[r²SCAN with independent particles and HSE06's gap] Ca7Ge12O32Sn [Cm, monoclinic], gap: HSE06, wavelength: 589, thickness: 500: spread of the absorption onset energy E_onset between polarisations = 0.07 eV, abs. coeff. (589 nm) = 0.00 per μm, theoretical maximum solar cell efficiency for a film 500 nm thick = 1.3 %, electronic contribution to the relative permittivity at the independent-particle level = 3.51, Abbe value = 29.7
[r²SCAN+rVV10] CsRbCd2BrCl5 [Pmc21]: net spin moment = 0.00 μ_B/atom
[r²SCAN+U, for its lowest face] strontium nickelate [Pnma, orthorhombic]: specific surface energy = 0.73 J m⁻², surface IP = 4.73 eV
[r²SCAN+rVV10] CdMg2Se4Zn [I-42m, tetragonal]: net spin moment = 0.00 μ_B/atom